{"formula": "amorphous SiO2 with 4.1 OH per nm²", "case": "Sn atom (in C2H6NSn; bonded to N, and to 3 O of the surface) of the adsorbed product of the step O-H* + (O)2Sn(NMe2)2* → (O)3Sn(NMe2)* + HNMe2 (earlier: Sn(NMe2)4 binds at O-H and loses NMe2 as HNMe2, then the grafted group loses NMe2 as HNMe2 to another O-H), coverage 0.69 per nm²", "xc": "PBEsol ΔSCF on r2SCAN+rVV10 geometries", "remark": "its lab check passed, but had no case like this; one small patch, and a learned potential made the glass; the surface is metastable, as it has a lower form; its calibration, in a metal, may not carry over; the product may have lower forms", "Sn 3d5/2 binding energy (referenced to the vacuum level of the adsorbate-free surface, calibrated to one measured line) [eV]": 493.16}
{"formula": "cleavage of the Si–Br bond by water, assisted by H3PO4, in the Si(SiH3)3–Br cluster model of halogen-etched silicon in aqueous solution", "case": "3 further explicit waters, etchant at 1 mol/L, associative path", "xc": "ωB97M-V/C-PCM//B3LYP-D4", "remark": "this method missed its lab check", "Gibbs free energy of the reactant complex relative to the separated reactants at 25 °C [kJ/mol]": 26.4, "Gibbs free energy change for forming the intermediate adduct from the separated reactants at 25 °C [kJ/mol]": 22.6, "Gibbs energy change from the separated reactants to transition state 2 (Si–Br bond scission accompanied by 2 hydrogen transfers) at 25 °C [kJ/mol]": 34.8, "Gibbs free energy of the product complex relative to the separated reactants at 25 °C [kJ/mol]": 12.9}
{"formula": "HO2⁻-induced Si–O scission in Si(OH)F2-OSiH3 (a cluster mimicking SiO2) in aqueous medium via a pathway that preserves the reagent's O–O bond", "case": "3 further explicit waters, etchant at 1 mol/L, associative path", "xc": "LC-ωPBE-D3(BJ)/SMD//B3LYP-D4", "remark": "this method missed its lab check", "relative Gibbs energy of intermediate 3 (adduct, 25 °C, separated reactants = 0) [kJ/mol]": 15.1, "ΔG(TS4) vs. separated reactants (Si–O cleavage, 25 °C) [kJ/mol]": 17.6, "Gibbs free energy of the product complex relative to the separated reactants at 25 °C [kJ/mol]": -25.6}
{"formula": "bare Ru(0001)", "case": "C atom (bonded to 3 H and Si; one of 3 alike) of intact adsorbed SiMe3F, coverage 0.99 per nm²", "xc": "RPBE ΔSCF on r2SCAN+rVV10 geometries", "remark": "not checked against measurements; at best metastable, as a reacted form is lower", "core-level C 1s binding-energy shift (relative to C bonded to 3 H and Si in gaseous SiMe3F, after adding the adsorbate-free surface's work function) [eV]": -1.10}
{"formula": "YIr3B2", "sg": "P6/mmm, No. 191", "case": "r2SCAN structure", "xc": "r2SCAN + spin-orbit coupling + Boltzmann transport with a constant mean free path", "remark": "the same calculation in r2SCAN missed its lab check; so anisotropic that a polycrystal's value can lie far from the mean", "295 K Hall concentration (unsigned, from the mean Hall coefficient) [×10²² cm⁻³]": 8.39, "μH/λ at 295 K (mean free path λ in nm) [cm² V⁻¹ s⁻¹]": 0.448}
{"formula": "gas-phase dissociative ionization e⁻ + Si(OMe)3(StBu) → Si(OMe)3⁺ + StBu + 2 e⁻", "xc": "PBE0-D3(BJ)//ωB97X-D3(BJ)", "remark": "not checked against measurements", "Eth (thermochemical, 0 K) [eV]": 10.11}
{"formula": "amorphous HfO2 with 6.7 F per nm²", "case": "reaction HfH* + 3 F* → Hf vacancy + HfHF3(g) at a top Hf atom (originally bonded to 5 F and 1 O), 1.19 nm² cell", "xc": "HSE06-D3(BJ)//r2SCAN+rVV10", "remark": "not checked against measurements; one patch of a glass that a learned potential made; the surface is metastable, as it has a lower form", "ΔE_des of the etch product [eV]": 4.05}
{"formula": "freestanding (001)-oriented Hf0.5Zr0.5O2 thin film 12 cation layers thick, cut from the ferroelectric orthorhombic Pca2_1 phase", "case": "polar axis c, Hf and Zr in alternate planes, with 1 × (OH⁻ added on the positive face and H⁺ added on the negative face) per 26 Å² cell", "xc": "r2SCAN on r2SCAN+rVV10 geometries", "remark": "not checked against measurements; sensitive to the arrangement of H", "vacuum level on the side the polarization points toward minus that on the opposite side [eV]": 0.60}
{"formula": "CoSi", "sg": "P213", "case": "Pd on Si's site", "xc": "RPBE", "remark": "not checked against measurements; it's magnetic in only some functionals", "formation energy relative to the most stable Pd site in the extreme Co-rich limit, where a native defect has zero formation energy [eV]": 0.00, "formation energy relative to the most stable Pd site in the extreme Si-rich limit, where a native defect has zero formation energy [eV]": 2.98, "formation energy above that of the most favorable Pd site, for chemical potentials at the middle of their allowed range [eV]": 1.25}
{"formula": "aqueous cleavage of the B-N bond of B(OH)2-NHBH2 (a cluster model of boron nitride) by HF with H3O⁺", "case": "3 further explicit waters, etchant at 1 mol/L, its parts already together, associative path", "xc": "PBE0-D3(BJ)/SMD//B3LYP-D4", "remark": "this method missed its lab check; in ωB97M-V/SMD it lies below a neighboring minimum, so is no barrier from that side", "relative free energy of the second transition structure (H transfer) at 25 °C, with the sum of the isolated reactants set to zero [kJ/mol]": 31.9}
{"formula": "gaseous MnBr2", "case": "name: manganese dibromide", "xc": "ωB97M-V//ωB97X-D3(BJ)", "remark": "spin-contaminated", "cation relaxation energy (E_relaxed − E_neutral geometry) [eV]": -0.22}
{"formula": "gaseous IrBr3⁺", "case": "quartet, cation of: iridium tribromide", "xc": "ωB97X-D3(BJ)", "remark": "a ground state's spin is unsure", "smallest iridium–bromine internuclear separation (central atom to ligand) [Å]": 2.240, "longest Ir(center)–Br(ligand) distance [Å]": 2.275, "minimum bond angle θ(Br–Ir–Br) [°]": 107, "maximum Br-Ir-Br angle [°]": 146}